A neutral iodine-on-bromine antisite defect (I_Br) in Cs2PdI2Br4 [#139] (36-atom simulation cell, with respect to the elemental phases) was studied in hybrid DFT (HSE06) (remark: doubtful: it includes the strain energy of another functional's geometry), where its formation energy equals 0.43 eV.